When In3GaPa12N24 in Cm is calculated with r²SCAN, the calculated density is 10.18 g/cm3, the decomposition energy ΔE_d (compound minus competing phases) is 56 meV/atom and the cohesive energy is 6.57 eV/atom.
When Os2GeSi in P21 is calculated with r²SCAN, the calculated density is 14.14 g/cm3, the decomposition energy ΔE_d (compound minus competing phases) is 99 meV/atom and the cohesive energy is 6.27 eV/atom.
When TlBiO2 in C2/c is calculated with r²SCAN, the calculated density is 8.43 g/cm3, the decomposition energy ΔE_d (compound minus competing phases) is 20 meV/atom and the cohesive energy is 3.56 eV/atom.
When InSi2P in Cmcm is calculated with r²SCAN+rVV10, the calculated density is 3.71 g/cm3 and the cohesive energy is 4.05 eV/atom.
When CsSbTeO6 in Imma is calculated with r²SCAN, the calculated density is 5.93 g/cm3, the decomposition energy ΔE_d (compound minus competing phases) is -85 meV/atom and the cohesive energy is 4.03 eV/atom.
We ran r²SCAN+rVV10 on Mg2Cd3Se5 in I-4m2 and found that its calculated density is 4.73 g/cm3, its decomposition energy ΔE_d (compound minus competing phases) is 10 meV/atom and its cohesive energy is 3.12 eV/atom.
When FeCoNi2 in P4/mmm is calculated with r²SCAN, the calculated density is 8.89 g/cm3, the decomposition energy ΔE_d (compound minus competing phases) is 27 meV/atom, the cohesive energy is 4.76 eV/atom and the total DOS at the Fermi energy is 0.50 per eV per atom.
We ran r²SCAN on HfRe2B in Cmcm and found that its calculated density is 16.95 g/cm3, its decomposition energy ΔE_d (compound minus competing phases) is 99 meV/atom, its cohesive energy is 7.41 eV/atom and its total DOS at the Fermi energy is 0.62 per eV per atom.
We ran r²SCAN on LiGaTi2O6 in Cm and found that its calculated density is 4.14 g/cm3, its decomposition energy ΔE_d (compound minus competing phases) is 71 meV/atom and its cohesive energy is 5.90 eV/atom.
When CsK7Br2 in R-3m is calculated with r²SCAN, the calculated density is 1.48 g/cm3, the decomposition energy ΔE_d (compound minus competing phases) is 29 meV/atom, the cohesive energy is 1.71 eV/atom and the total DOS at the Fermi energy is 0.50 per eV per atom.
When CaMgCoH6 in F-43m is calculated with r²SCAN, the calculated density is 2.89 g/cm3, the decomposition energy ΔE_d (compound minus competing phases) is 42 meV/atom, the cohesive energy is 2.89 eV/atom and the total DOS at the Fermi energy is 0.11 per eV per atom.
We ran r²SCAN on Os12GeSi11 in P3 and found that its calculated density is 13.58 g/cm3, its decomposition energy ΔE_d (compound minus competing phases) is 18 meV/atom and its cohesive energy is 6.69 eV/atom.
When GeTc2O6 in P-31m is calculated with r²SCAN, the calculated density is 6.80 g/cm3, the decomposition energy ΔE_d (compound minus competing phases) is 56 meV/atom and the cohesive energy is 5.38 eV/atom.
When Cu2CdSiTeSe3 in Cm is calculated with r²SCAN+rVV10, the calculated density is 5.61 g/cm3, the decomposition energy ΔE_d (compound minus competing phases) is 18 meV/atom and the cohesive energy is 3.51 eV/atom.
We ran r²SCAN on SnGe3B12 in Ima2 and found that its calculated density is 4.36 g/cm3, its decomposition energy ΔE_d (compound minus competing phases) is 41 meV/atom and its cohesive energy is 5.55 eV/atom.
When SiB4O8 in Pba2 is calculated with r²SCAN, the calculated density is 2.82 g/cm3, the decomposition energy ΔE_d (compound minus competing phases) is 58 meV/atom and the cohesive energy is 6.61 eV/atom.